{"formula": "Zr3TiTe4P2", "case": "sheet", "xc": "DFT (PBEsol)", "density of states within about 0.4 eV of the Fermi energy [states/eV per atom]": 0.416, "enthalpy of mixing from the two-dimensional end members Ti₂Te₂P and Zr₂Te₂P of the same structure type [meV per atom]": 12.03}
{"formula": "MoPtSe₃Te", "sg": "P3m1, trigonal", "case": "tellurium-site bismuth (Bi_Te), 1 out of 4", "xc": "rev-vdW-DF2", "a [Å]": 3.503, "lattice parameter c [Å]": 12.44, "mean dopant-site bond length (CN = 3) [Å]": 2.877, "volumetric strain based on volume per atom [%]": -1.414}